- Sc₅Ir₃ (P6₃/mcm, No. 193): DFT-r2SCAN modulus of elasticity in shear 30 GPa, Young's modulus 82 GPa
- Bi₃GaO₆ (Cmc2₁, No. 36): DFT-HSE06 calculated VBM–CBM gap 3.69 eV
- Ba₂LuNbO₆ (Fm3̄m, No. 225): DFT-r2SCAN E_form -3.41 eV per atom
- Dy₂Mg₂NiCuBi₄ (R3m, No. 160), (101̄16) surface plane: DFT-r2SCAN (remark: on the first side of (1 0 −1 16), next to Ni) DFT-r2SCAN reaction barrier for H₂ dissociation from the adsorbed molecular precursor 0.03 eV, r2SCAN TS energy for H₂ dissociation relative to the gas-phase molecule and clean surface -0.63 eV